Compound; Symmetry; Functional; Lattice constant a [Å]; Lattice constant c [Å]
LiCaAs; No. 129; GGA-PBEsol; 4.204; 6.865